Calculated properties

formula & symmetry & system & theory & result \\
\hline
tetragonal Y$_{2}$SiS(1 0 1) & I4$_{1}$/amd, #141 & film 10.1 angstroms in thickness & r2SCAN+SOC & electronic DOS in a window of about ±0.2 eV centered on the Fermi energy 0.228 states/eV per atom \\
orthorhombic Zr$_{3}$N$_{2}$(0 1 0) & Immm, #71 & film 9.0 angstroms in thickness & HISS & electronic DOS in a window of about ±0.2 eV centered on the Fermi energy 0.270 states/eV per atom \\
hexagonal Sc$_{3}$CoIn$_{3}$Ge$_{2}$ & P$\bar{6}$2m, #189 & - & DFT-PBEsol & electronic DOS in a window of about ±0.2 eV centered on the Fermi energy 0.373 states/eV per atom \\
Mg3ZnAl3 & P63/m & (0001) surface, 11.7 Å film & vdW-DF2 & electronic DOS in a window of about ±0.2 eV centered on the Fermi energy 0.372 states/eV per atom \\
tetragonal ZrTaAg(1 0 0) & P4/nmm, #129 & film 5.1 angstroms in thickness & TASK & electronic DOS in a window of about ±0.2 eV centered on the Fermi energy 0.906 states/eV per atom \\
HfTiSi & P-62m & (10-10) surface, 6.0 Å film & DFT-PBEsol & electronic DOS in a window of about ±0.2 eV centered on the Fermi energy 1.433 states/eV per atom \\
orthorhombic Y$_{2}$AgSe(1 1 0) & Cmcm, #63 & film 11.7 angstroms in thickness & optPBE-vdW & electronic DOS in a window of about ±0.2 eV centered on the Fermi energy 0.780 states/eV per atom \\
tetragonal TaRuCu$_{2}$(1 0 0) & I4/mmm, #139 & film 9.1 angstroms in thickness & r2SCAN+SOC & electronic DOS in a window of about ±0.2 eV centered on the Fermi energy 0.545 states/eV per atom \\
Ta3VW4 & P4/mmm & (110) surface, 9.0 Å film & hybrid DFT (HSE06) & electronic DOS in a window of about ±0.2 eV centered on the Fermi energy 0.736 states/eV per atom \\
CaLa2O2 & I4/mmm & (101) surface, 12.0 Å film & DFT (LDA) & electronic DOS in a window of about ±0.2 eV centered on the Fermi energy 1.001 states/eV per atom \\
ScAgAs$_{2}$ & - & slab model of the (101) surface, around 11 Å in thickness, indices relative to the ordered structure's axes, outermost Ag exchanged for Pd & vdW-DF-C09 & electronic DOS in a window of about ±0.2 eV centered on the Fermi energy 0.445 states/eV per atom \\
TiW4 & I4/m & - & DFT (r2SCAN) & electronic DOS in a window of about ±0.2 eV centered on the Fermi energy 0.557 states/eV per atom \\
hexagonal TiAgIn & P6$_{3}$/mmc, #194 & - & DFT (r2SCAN) & electronic DOS in a window of about ±0.2 eV centered on the Fermi energy 0.900 states/eV per atom \\
rhombohedral Co$_{3}$Cu$_{5}$(11$\bar{2}$0) & R$\bar{3}$m, #166 & film 6.2 angstroms in thickness & DFT-PBEsol & electronic DOS in a window of about ±0.2 eV centered on the Fermi energy 0.837 states/eV per atom; maximum spin magnetic moment on a single atom 1.840 Bohr magnetons \\
monoclinic NbVSb$_{4}$(0 1 0) & Cm, #8 & film 5.4 angstroms in thickness & vdW-DF2 & electronic DOS in a window of about ±0.2 eV centered on the Fermi energy 0.786 states/eV per atom \\
orthorhombic La$_{2}$Cu$_{2}$O$_{5}$(0 1 0) & Pbam, #55 & film 20.8 angstroms in thickness & DFT (r2SCAN) & electronic DOS in a window of about ±0.2 eV centered on the Fermi energy 0.295 states/eV per atom \\
NbNiAs & Pnma & (001) surface, 3.6 Å film & DFT-PBEsol & electronic DOS in a window of about ±0.2 eV centered on the Fermi energy 1.046 states/eV per atom \\
triclinic CuClI & P$\bar{1}$, #2 & - & DFT (LDA) & electronic DOS in a window of about ±0.2 eV centered on the Fermi energy 0.591 states/eV per atom \\
Ta2Nb2C3 & R-3m & - & hybrid DFT (HSE06) & electronic DOS in a window of about ±0.2 eV centered on the Fermi energy 0.170 states/eV per atom \\
tetragonal TaRh$_{2}$Ga(1 1 0) & P4/mmm, #123 & film 8.1 angstroms in thickness & vdW-DF2 & electronic DOS in a window of about ±0.2 eV centered on the Fermi energy 0.778 states/eV per atom \\
tetragonal NbIr$_{8}$(1 1 0) & I4/mmm, #139 & film 11.6 angstroms in thickness & DFT (LDA) & electronic DOS in a window of about ±0.2 eV centered on the Fermi energy 1.140 states/eV per atom \\
orthorhombic TiSiGe(0 1 0) & Fdd2, #43 & film 6.5 angstroms in thickness & DFT-PBEsol & electronic DOS in a window of about ±0.2 eV centered on the Fermi energy 1.020 states/eV per atom \\
Pd4Te & P-421c & (001) surface, 8.6 Å film & r2SCAN+SOC & electronic DOS in a window of about ±0.2 eV centered on the Fermi energy 0.760 states/eV per atom \\
tetragonal WPt$_{8}$(0 0 1) & I4/mmm, #139 & film 3.9 angstroms in thickness & WC & electronic DOS in a window of about ±0.2 eV centered on the Fermi energy 0.920 states/eV per atom \\
orthorhombic Pd$_{3}$Sb$_{2}$(0 1 0) & Ibam, #72 & film 16.3 angstroms in thickness & r2SCAN+rVV10 & electronic DOS in a window of about ±0.2 eV centered on the Fermi energy 0.386 states/eV per atom \\
Co8Al & I4/mmm & (001) surface, 3.5 Å film & DFT (r2SCAN) & electronic DOS in a window of about ±0.2 eV centered on the Fermi energy 0.616 states/eV per atom; maximum spin magnetic moment on a single atom 1.964 Bohr magnetons \\
tetragonal Ir$_{4}$Al(1 0 1) & I4/m, #87 & film 9.7 angstroms in thickness & DFT (r2SCAN) & electronic DOS in a window of about ±0.2 eV centered on the Fermi energy 0.827 states/eV per atom \\
hexagonal Sc$_{6}$MnAs$_{2}$(10$\bar{1}$0) & P$\bar{6}$2m, #189 & film 12.5 angstroms in thickness & HISS & electronic DOS in a window of about ±0.2 eV centered on the Fermi energy 0.545 states/eV per atom \\
monoclinic Ti$_{3}$Te$_{4}$ & C2/m, #12 & - & MVS & electronic DOS in a window of about ±0.2 eV centered on the Fermi energy 0.891 states/eV per atom \\
monoclinic RuRh$_{2}$Pt$_{6}$(0 1 0) & C2/m, #12 & film 3.9 angstroms in thickness & hybrid DFT (HSE06) & electronic DOS in a window of about ±0.2 eV centered on the Fermi energy 0.954 states/eV per atom \\
tetragonal TaRu$_{2}$Ge & I4/mmm, #139 & - & DFT (r2SCAN) & electronic DOS in a window of about ±0.2 eV centered on the Fermi energy 0.349 states/eV per atom; mean magnitude of the group velocity on the Fermi surface 5.258 10⁵ m/s \\
tetragonal Ba$_{2}$TaO$_{4}$ & I4/mmm, #139 & - & hybrid DFT (HSE06) & electronic DOS in a window of about ±0.2 eV centered on the Fermi energy 0.251 states/eV per atom \\